Simulation summary

Formula & Symmetry & System & Theory & Remark & Result \\
\hline
a-SiO$_2$ (4.1 OH/nm²) & - & reaction (O)2Zr(NMe2)2* + H2O → (O)2Zr(NMe2)(OH)* + HNMe2 (co-reactant's ligand exchange; following O-H* + Zr(NMe2)4 → O-Zr(NMe2)3* + HNMe2 and then O-H* + O-Zr(NMe2)3* → (O)2Zr(NMe2)2* + HNMe2; the grafted Zr is bonded to two O and one OH of the surface), cell area 1.45 nm² & HSE06-D3(BJ)//r2SCAN+rVV10 with a ωB97M-V cluster correction & r2SCAN+rVV10 missed its lab check on barriers; a barrierless path may exist; one patch of a glass that a learned potential made & energy barrier relative to the adsorbed reactants 0.32 eV; TS energy relative to isolated reactants -0.45 eV; reverse activation energy relative to the adsorbed products 1.26 eV; overall ΔE‡ including the desorption step (greatest rise from any state to any that follows it) 1.14 eV \\
wurtzite AlN & P63mc & Sc on Al's site next to Si on Al's site, charge -1 & r²SCAN & - & Bader charge of one Al atom 4.8 Å from the defect center 2.39 e \\
amorphous In-Ga-Zn oxide (In:Ga:Zn = 1:4:1) & - & Ga atom (bonded to 4 O; 3.66 Å from the defect) at an O vacancy (charge 0; the missing O was bonded to 2 Ga and 1 Zn; nearest metals Ga at 1.6 Å, Zn at 1.7 Å, Ga at 2.2 Å, Ga at 2.6 Å and In at 3.3 Å) & LAK on r2SCAN geometries & such values missed their lab check; a learned potential made the glass & ⁷¹Ga QCC (C_Q) 11.2 MHz \\
H interstitial in amorphous In-Hf-O (In:Hf = 5:1) & - & independent structural model 3 with 155 atoms & HISS & a learned potential made the glass; the activation energy is too high, to judge by measurements on In-Ga-Zn oxides & long-range migration barrier from the lowest-energy site, charge state +1 1.39 eV \\
4-atom Re cluster on the bare GaN(10$\bar{1}$0) surface & - & lowest-energy 3D or upright configuration & r2SCAN+rVV10 & - & shortest Re-Re distance in the cluster 2.28 angstrom; distance to the nearest surface N atom 1.93 angstrom; net Bader charge of the cluster 0.76 e; net spin magnetisation of the cluster by Hirshfeld partitioning 0.0 μB; cluster–substrate binding energy excluding the relaxation of the detached cluster (positive = bound) 7.60 eV \\
a-Si:H with 10 at.% H (H$_{12}$Si$_{108}$ model) & - & reaction Si-Si + H2S → Si-SH + H-Si of one molecule with one Si-Si bond, at one 2.45 Å bond picked for a low product, with the attacked Si bonded to 1 H and 3 Si, and the leaving Si to 4 Si at angles of 109°, 119° and 122° to the bond & transition-state theory on r2SCAN+rVV10 & not checked against measurements; a learned potential made the glass; other bonds change too; may be several orders of magnitude too high; no tunnelling or back reaction & log10 of the rate constant in s⁻¹ from the pre-reaction complex at 25 °C -14.7 \\
interstitial In near the interface of amorphous SiO2 on amorphous InGaZnO4 (model 2) & - & 0.6 Å into the amorphous SiO2 from interface 1, bonded to 6 O at charge +3, bonded to 6 O at charge +1 & HSE06 & one site in one model & total spin moment in charge state +1 0.00 μB; nearest-neighbor distance of the In atom, to O, charge state +1 2.122 angstrom; IAO partial charge on In (charge state +1) 1.26 e \\
Tm-substituted Pbca HfO$_2$ (antipolar orthorhombic), Tm/(all cations) = 12.5%, compensating O vacancy site fraction = 3.12% & - & zero pressure, one Hf$_{28}$Tm$_4$O$_{62}$ SQS & r²SCAN & not checked against measurements & smallest pseudocubic lattice constant 5.049 angstrom; intermediate pseudocubic lattice parameter 5.117 angstrom; maximum pseudocubic lattice parameter 5.249 angstrom \\
hydroxyl-terminated α-Al$_2$O$_3$(0001) (15.3 μ-OH/nm²) & - & band of the bend of OH bonded to two Al and Ti (mixed with the bend of OH bonded to two Al; the 4th highest in wavenumber of 4 such; one mode per cell) at the reacting site after the step O-SiMe3* + TiCl4 → O-TiCl3* + SiMe3Cl (earlier: SiMe3(NMe2) binds at O-H and loses NMe2 as HNMe2), 1.4 nm² surface cell & PBEsol & not checked against measurements; the product may have lower forms & per-cell infrared absorption intensity for light polarized normal to the surface 20 km/mol \\
the aqueous half-reaction [MoO3Cl2(H2O)]²⁻ + H⁺ + e⁻ ⇌ [MoOCl2(OH)3]²⁻ & - & - & ωB97M-V/SMD//B3LYP-D4 with no outer waters & this method missed its lab check; the method's mean absolute error on like measurements is 0.49 V & standard redox potential (vs. SHE) 0.17 V \\
HfO$_2$ & Pca2$_1$ & substitutional Sc on the Hf site adjacent to substitutional Ta on the Hf site, charge +1, spin 1/2, about C1 symmetry, nucleus: Hf with 7 O at 2.01 to 2.24 Å, 2.24 Å from the atom with the most spin & HSE06 & the electron may be partly the host's own; the isotropic part lacks core polarization & smallest-magnitude principal value of the ¹⁷⁷Hf hyperfine tensor -14.1 MHz; principal component of A(¹⁷⁷Hf) with the second-largest magnitude -15.2 MHz; largest-magnitude principal value of the ¹⁷⁷Hf hyperfine tensor -16.8 MHz \\
amorphous oxide with a metal composition of In:Ga:Zn = 2:1:3 & - & Zn atom (bonded to 4 O; 2.87 Å from the defect) at an O vacancy holding one H (charge -1; as H on metal; the missing O was bonded to 2 In and 2 Zn; nearest metals Zn at 1.5 Å, In at 1.7 Å, Zn at 2.1 Å, In at 2.5 Å and In at 3.5 Å) & r²SCAN & not checked against measurements; a learned potential made the glass; it may ionize in a larger cell; metals trap two of the electrons, and in HSE06 such forms are almost never as stable as charge +1; without the cell's charged background, about 0.2 eV higher per unit of positive charge; with the core hole its sign may differ & Zn 1s binding energy shift in the initial-state approximation, relative to the Zn mean in the pristine film -0.17 eV; initial-state zinc 1s core-electron binding energy minus that of the same atom without the defect 0.01 eV \\
the reaction Co(CH3CH(CH2)CH3)(tmeda)Cl* → Co(CH3C(CH2)CH3)(tmeda)Cl* + H* on Al/Co-terminated CoAl(110) & - & tmeda: tetramethylethylenediamine & r2SCAN+rVV10//rev-vdW-DF2 & this method puts whole depositions too far uphill; a bond is so stretched that an adsorbate may be little more than its pieces; the energy of spin polarization is rev-vdW-DF2's; the slab's lower magnetic state isn't used & reaction energy with each species adsorbed separately -0.35 eV \\
a-In-Ga-O (cation ratio In:Ga = 2:1) & - & Ga atom (bonded to 4 O at 1.80 to 1.97 Å), melt-quench model no. 5, without defects & r2SCAN with semicore states & such values missed their lab check; a learned potential made the glass & ⁷¹Ga QCC (C_Q) 33.9 MHz \\
nonpolar orthorhombic Pbcn polymorph of HfO$_2$ at cation fractions of 3.12% Sr and 3.12% Mo & - & zero pressure, one Hf$_{30}$SrMoO$_{64}$ SQS & r²SCAN & not checked against measurements & smallest pseudocubic lattice constant 4.923 angstrom; intermediate pseudocubic lattice parameter 5.225 angstrom; maximum pseudocubic lattice parameter 5.738 angstrom \\
a-Ga-Zn-O (cation ratio Ga:Zn = 5:1) & - & O atom (neighbours Ga at 1.87 Å (which has 4 O), Ga at 1.92 Å (4 O), Ga at 1.92 Å (4 O); 2.08 Å from the defect) at an O vacancy (charge +2; the missing O was bonded to 4 Ga; nearest metals Ga at 2.0 Å, Ga at 2.1 Å, Ga at 2.3 Å, Ga at 2.4 Å and Ga at 3.6 Å), convolved with a 1 eV broadening function, energies calibrated on the observed peak of ZnO & r2SCAN with half a core hole & not checked against measurements; a learned potential made the glass & σ$_{peak}$ (O K-edge absorption, 1st of 2 peaks) 1.65 Mb; σ$_{peak}$ (O K-edge, 2nd of 2 peaks) 0.98 Mb \\
elementary step Si$_2$H$_6$* → 2 SiH$_3$* on a Mo$_3$Si(110) slab with Si termination and 3.7 N(CH$_3$)$_2$/nm² precoverage & - & supercell area of 1.35 nm² & rev-vdW-DF2 & the layer rearranges into a higher form than its reference, and a lower one may exist; the search may have missed a lower arrangement of the layer & silicon–silicon distance in the transition structure (bond being broken) 3.35 angstrom; magnitude of the imaginary frequency at the transition state in the rigid-slab approximation 6 cm⁻¹; net charge on the adsorbate at the saddle point (Bader partitioning) -0.50 e; zero-point energy contribution to the forward activation barrier -0.03 eV \\
bare Ir(111) & - & band of the Ir-O stretch of O bonded to Ir and Mo (2 modes per cell) at the reacting site before the step MoO2Cl* → MoO2* + Cl* (earlier: MoO2Cl2 dissociates at its bond to Cl), 1.0 nm² cell & r2SCAN+rVV10 & - & mean bond length ⟨r⟩ of the stretching bonds 2.120 angstrom; longitudinal interatomic force constant (Cartesian IFC) of the bond 5.6 eV/Å² \\
(111)-oriented polar orthorhombic HfO$_2$ (space group Pca2_1) between short-circuited (0001)-oriented ruthenium electrodes & - & 6 cation planes thick, hcp Ru strained to fit the film, abrupt single-domain model, polarization counted from cubic fluorite, with 1/2 O added and 1/2 H added for each outermost cation at its top interface, polarized toward the top interface, at the interface that the polarization points toward & r2SCAN+rVV10 & not checked against measurements & interface distance d from the film's terminal cations to the electrode's first atomic layer 3.07 angstrom; buckling of the interfacial electrode plane 0.21 angstrom; σ$_{Bader}$ (electrode half next to the interface) 4.40 e/nm²; mean QTAIM charge of the outermost H atoms in the film -0.31 e; mean QTAIM charge of the outermost O atoms in the film -1.20 e; maximum H–cation rumpling at the film's termination (positive for H outward) 2.21 angstrom \\
layered hexagonal ZnO, held flat, with In substituted on 8.33% of cation sites and 4.17% of cation sites left vacant for charge compensation & - & zero pressure, one Zn$_{42}$In$_4$O$_{48}$ SQS & r2SCAN+rVV10 & - & average volume per cation 22.91 Å^3; unit-cell c/a ratio 1.303 \\
MoCp2Cl2 adsorbed on Mo(110) precovered with 11.4 Si per nm² & - & supercell area of 1.75 nm² & rev-vdW-DF2 & the surface itself rearranges & net Bader charge of the adsorbate -0.02 e; work function change upon adsorption, ΔΦ -1.02 eV; maximum harmonic vibrational wavenumber of the adsorbate 3175 cm⁻¹ \\
bare TiN(100) & - & C atom (in C5H5; bonded to H and 2 C; C-C 1.41 Å) of reacted NiCp2 (split into C5H5Ni (on N) and C5H5 (on Ti)), coverage 0.86 per nm² & r2SCAN on r2SCAN+rVV10 geometries & other products may be lower & Bader charge on C in the ground state -0.17 e; atoms-in-molecules (AIM) charge on C with the core vacancy present and its charge counted -1.22 e; Bader electrons gained by the adsorbate upon core-hole creation (overestimates the charge transfer) 0.52 \\
AsB & F$\bar{4}$3m & shear plane (001), shear direction [100], remaining stresses zero & r²SCAN & - & stored elastic energy under 38.5% shear deformation 778.1 meV per atom; stored elastic energy under 40.2% shear deformation 834.6 meV per atom; stored elastic energy under 42% shear deformation 892.1 meV per atom \\
rutile O$_2$Sn & - & substitutional Hg on the Sn site, charge +1, spin 1/2, about C2h symmetry, nucleus: Sn with 6 O at 2.03 to 2.07 Å, 2.04 Å from the atom with the most spin, mean of 2 alike & PBEsol on HSE06 geometries & the isotropic part lacks core polarization & a$_{iso}$(¹¹⁹Sn) 79.1 MHz; axial component b of the tin-119 hyperfine tensor (A∥ = A$_{iso}$ + 2b) -2.96 MHz \\
reaction Rh(acac)3* → Rh(CH$_3$C(O)CHC(CH$_2$)O)(acac)2* + H* on Rh(211) predosed with 11.2 B per nm² & - & 1.78 nm² cell, acac: acetylacetonate & harmonic transition-state theory on r2SCAN+rVV10//rev-vdW-DF2 & the same calculation in rev-vdW-DF2 missed its lab check on clean surfaces' barriers; the surface itself rearranges; the slab's lower magnetic state isn't used; may be too fast, as any rise to the separated fragments isn't counted & log₁₀ of the forward rate constant k$_f$ (s⁻¹) at 200 °C 5.1; log₁₀ of the forward rate constant k$_f$ (s⁻¹) at 300 °C 6.4; log₁₀ of the forward rate constant k$_f$ (s⁻¹) at 400 °C 7.3 \\
bare (010) surface of NiSi (space group Pnma, b < a and b < c) & - & surface Ni atom (bonded to H and 4 Si, and to Si of the adsorbate; 0.1 Å above the adsorbate-free surface's top heavy atom) beside intact adsorbed SiH2(NHtBu)2, coverage = 0.44/nm2 & RPBE ΔSCF on r2SCAN+rVV10 geometries & its lab check passed, but had no case like this; the thin slab distorts; the surface is metastable, as it has a lower form & Ni 2p3/2 CLS relative to the substrate component -0.22 eV \\
a shorted capacitor of polar (Pca21) Hf0.5Zr0.5O2 (111) between Ru(0001) electrodes & - & 6 cation planes thick, ordered alloy, hcp Ru strained to fit the film, abrupt single-domain model, polarization counted from cubic fluorite, with Hf in place of all the outermost cations at its top interface, polarized toward the top interface & PBEsol on r2SCAN+rVV10 geometries & not checked against measurements & out-of-plane internal field E$_{int}$ in the film (positive if parallel to the polarization) 0.6 MV/cm \\
GaInO$_4$Zn & P2/m & substitutional Li on the Zn site adjacent to the F interstitial, no cation disorder, net spin moment per supercell 1 μB in charge state -1 and 0 μB in charge state -2 & r²SCAN & the pair isn't bound at some charges; this method missed its lab check & transition level ε(1-/2-) measured from the VBM 0.75 eV; transition level ε(1-/2-) measured down from the CBM 1.04 eV \\
Ga$_2$O$_3$ in the amorphous phase & - & Ga atom (bonded to 4 O; to 5 O without the defect; 2.10 Å from the defect) at an O vacancy (charge +2; the missing O was bonded to 3 Ga; nearest metals Ga at 1.7 Å, Ga at 2.1 Å, Ga at 2.8 Å, Ga at 3.1 Å and Ga at 3.6 Å) & LAK on r2SCAN geometries & such values missed their lab check; a learned potential made the glass; includes a lasting rearrangement of the glass & ⁷¹Ga QCC (C_Q) -12.9 MHz \\
amorphous oxide with a metal composition of In:Ga:Zn = 3:2:1 & - & O atom (bonded to 3 In and 1 Zn at 1.96 to 2.24 Å), melt-quench model no. 6, without defects & r2SCAN with semicore states & such values missed their lab check; a learned potential made the glass & ¹⁷O NMR quadrupolar coupling parameter C_Q -2.04 MHz \\
the reaction AlCl3* → AlCl2* + Cl* on Al-terminated θ-CuAl2(001) precovered with 2.2 dmap per nm² & - & 1.83 nm² cell, dmap: 1-dimethylamino-2-propoxide & harmonic transition-state theory on rev-vdW-DF2 & this method missed its lab check on clean surfaces' barriers; the layer rearranges into a higher form than its reference, and a lower one may exist; may be too fast, as any rise to the separated fragments isn't counted & decadic logarithm of the reactive sticking coefficient at 300 °C in the absence of blocking by the layer 0.0 \\
polar orthorhombic HfO$_2$ (space group 29) with a cation-site Ti fraction of 12.5% & - & (111)-oriented film at +2% epitaxial strain, biaxial, one Hf$_{28}$Ti$_4$O$_{64}$ special quasirandom structure, uniform switching through the t-phase & r2SCAN+rVV10 & the tetragonal structure is distorted & volume per cation at the transition state 33.42 Å^3; calculated band gap (at the transition state) 3.4 eV \\